Simulation summary

Compound & Symmetry & System & Theory & Remark & Result \\
\hline
orthorhombic Zn$_3$Al$_3$Y$_4$ & Amm2 & - & r²SCAN & - & average volume per atom 22 A^3/atom \\
cubic Ta$_2$Ca$_2$O$_7$ & Fd$\bar{3}$m & Gd substitutional on Ca, 1/8 substitution & r²SCAN & doubtful & total spin magnetic moment of the cell 6.222 μ_B; largest atomic spin magnetic moment 6.891 μ_B \\
tetragonal SnAuPd (110) & I4mm & d$_{slab}$ = 15.0 Å & HSE12s & - & E$_{vac}$ − E$_F$ 4.7 eV \\
Ti5Pd3 & P4/mmm & neutral Pd vacancy (site 2 of 2), 32-atom cell & r2SCAN+SOC & - & D(E) averaged from about 0.4 eV below to about 0.4 eV above E$_F$ 0.905 states/eV per atom \\
TeO3 & C2/m & sheet, 3 layers & r2SCAN+D3(BJ) & - & calculated smallest valence-to-conduction band gap at the same k-point 3.361 eV \\
Sc2W2C3 & C2/m & (001) surface, 15.5 Å film & HSE & - & D(E) averaged from about 0.2 eV below to about 0.2 eV above E$_F$ 0.331 states/eV per atom \\
CaNi4Sb2 & I4/mcm & (101) surface, 13.5 Å film & r²SCAN & - & surface energy γ 1.2 J m⁻² \\
orthorhombic Al$_2$AuCa (001) & Cmcm & d$_{slab}$ = 14.0 Å & r²SCAN & - & average nearest-neighbor distance 2.688 Å; film thickness t from the outermost nuclear positions 13.18 Å; closest atom–atom distance 2.575 Å \\
tetragonal HgRb$_2$GeSe$_4$ (001) & I$\bar{4}$2m & d$_{slab}$ = 10.4 Å & PET-OMat-S (machine-learned potential) & - & surface energy γ 0.4 J m⁻² \\
K3HWOS4 & Pmn2_1 & Ta replacing W, 1 in 4 & GGA-PBEsol & doubtful: the smearing may have much effect on the result & total spin magnetic moment of the cell 0.926 μ_B; largest atomic spin magnetic moment 0.151 μ_B \\
tetragonal Cu$_2$Au$_3$Ge (110) & P4/mmm & d$_{slab}$ = 4.4 Å & HSE & - & calculated electronic band gap 0.0 eV \\
rhombohedral Al$_5$GaN$_5$P & R3 & B substitutional on Al (site 1 of 3), 1/10 substitution & GGA-PBEsol & - & energy of substitution 1.6 eV \\
rhombohedral Cr$_2$SrK$_2$O$_8$ & R$\bar{3}$m & neutral antisite Sr on the K sublattice, cell size N$_{atoms}$ = 26 & r²SCAN & doubtful: the cell's symmetry or starting geometry may have kept it from a lower structure & total spin magnetic moment of the cell 1 μ_B; largest atomic spin magnetic moment 0.450 μ_B \\
Ba3Pd2Ge4 & C2/m & (110) surface, 7.9 Å film & HSE & - & E$_{vac}$ − E$_F$ 3.0 eV \\
orthorhombic Zn$_3$Mg$_2$S$_4$Se & Imm2 & neutral missing S atom (site 4 of 4), cell size N$_{atoms}$ = 30 & HISS & - & calculated largest eigenvalue gap in the neighborhood of the Fermi level 3.085 eV; calculated gap between the highest occupied and lowest unoccupied levels 3.085 eV \\
Mg3ZnIn2 & P4/mmm & neutral Mg-on-In antisite, 24-atom cell & HSE & - & D(E) averaged from about 0.4 eV below to about 0.4 eV above E$_F$ 0.326 states/eV per atom \\